Computed values

Within HSE06, PtN2 (space group Pa-3) (ε_[001] = +1.5%, uniaxial) is found to have a density of 13.38 g/cm³, a mean distance to the nearest neighbour of 1.632 Å, a shortest distance from Pt to its first shell of neighbours of 2.066 Å, a longest distance from Pt to its first shell of neighbours of 2.092 Å and a mean transverse strain of -0.152 %.
Within PBEsol, Lu2TaNbO8 (space group P2) is found to have a density of 8.872 g/cm³, a mean distance to the nearest neighbour of 1.966 Å, a lattice constant a of 5.052 Å, a lattice constant b of 5.357 Å, a lattice constant c of 5.230 Å and a β of the conventional cell of 96.18 °.
Within r²SCAN, Rh4NiFe5 (space group P3m1) is found to have a density of 9.698 g/cm³, a mean distance to the nearest neighbour of 2.577 Å, a lattice constant a of 2.646 Å, a lattice constant c of 21.17 Å and a mean distance from the Fe site to its 12 nearest neighbours of 2.620 Å.
Within PBEsol, TiVMn4 (space group P-3m1) is found to have a density of 7.484 g/cm³, a mean distance to the nearest neighbour of 2.406 Å, a lattice constant a of 4.634 Å, a lattice constant c of 7.602 Å and a mean distance from the V site to its 16 nearest neighbours of 2.733 Å.